DFT results

According to DFT (PBE), CaFe2Ga6Al3 (space group P6/mmm) has a lattice constant a of 8.100 Å and a lattice constant c of 3.575 Å.
According to DFT (PBEsol), ordered HfSn0.5Ge0.5O4 (space group Immm) (at 2.5 GPa) has a lattice constant a of 6.233 Å, a lattice constant b of 6.638 Å, a lattice constant c of 6.684 Å, a density of 8.122 g/cm³, a mean distance to the nearest neighbour of 1.966 Å and a shortest distance from Sn to its first shell of neighbours of 2.005 Å.
According to DFT (PBE), ScPb2TaO6 (space group Pmm2) (-2% uniaxial strain along [001]) has a lattice constant a of 4.065 Å, a lattice constant b of 8.238 Å, a lattice constant c of 4.195 Å, a density of 8.704 g/cm³, a mean distance to the nearest neighbour of 2.066 Å and a shortest distance from Sc to its first shell of neighbours of 2.002 Å.
According to DFT (PBE), ordered W0.5Mo0.5N (space group Imm2) (-1.2% uniaxial strain along [010]) has a lattice constant a of 2.883 Å, a lattice constant b of 5.689 Å, a lattice constant c of 15.00 Å, a density of 12.47 g/cm³, a mean distance to the nearest neighbour of 2.174 Å and a shortest distance from N to its first shell of neighbours of 2.160 Å.